Simulation summary

Compound  Symmetry  experimental value  Method  Formation energy [eV per atom]
AuInGeSe3  Cmcm, No. 63  -  r²SCAN  -0.33
MnNi5Si  P4/mmm, No. 123  -  r²SCAN  -0.23
MnPuO4(OH)2  Cm  -  r2SCAN+U  -1.78
ditungsten carbide  Pbcn, No. 60  W2C (phase not stated): formation enthalpy = -6.3 kcal/mol (298 K, combustion calorimetry)  r²SCAN  -0.01
CsFeTiSe3  P21/m, No. 11  -  r2SCAN+rVV10  -1.14
Rb5PtO2Se  P4/mmm, No. 123  -  r2SCAN+rVV10  -1.15
KGaW2O8  P-3m1, No. 164  -  r²SCAN  -2.28
Ho2InGe2  P4/mbm  -  r²SCAN  -0.80